Computed values

compound  case  functional  remark  mean initial-state Ge 2p binding energy shift of 3 atoms at 3.0 Å from the defect centre, relative to the pristine crystal [eV]  mean initial-state Ge 2p binding energy shift of 3 atoms at 3.3 Å from the defect centre, relative to the pristine crystal [eV]  mean initial-state Ge 2p binding energy shift of 5 atoms at 4.1 Å from the defect centre, relative to the pristine crystal [eV]  mean initial-state Ge 2p binding energy shift of 3 atoms at 5.0 Å from the defect centre, relative to the pristine crystal [eV]
Ge  pair made of a tin substitutional and a silicon substitutional, defect charge 0, lattice constants taken from experiment  r²SCAN  such values missed their lab check; one k-point can split like atoms by about 0.3 eV  -0.04  -0.13  0.03  -0.01